* In diffusion along the Σ11 (113)[1-10] symmetric tilt grain boundary in fcc Ir: r2SCAN meta-GGA (remark: this method missed its lab check) segregation energy from its most stable site in bulk Ir (negative if bound) -0.46 eV
* diffusive transport of molybdenum along the Ir(111)/TiN(111) coincidence interface (TiN terminated by Ti), matched at 16:13 surface cells, rotated by 13.9°, TiN strained by 0.8% and 0.8%: DFT (PBEsol) (remark: the same calculation in r2SCAN missed its lab check; an idealized interface; metastable, as the host can rebuild around the defect) segregation energy from its most stable site in bulk Ir (negative if bound) 0.17 eV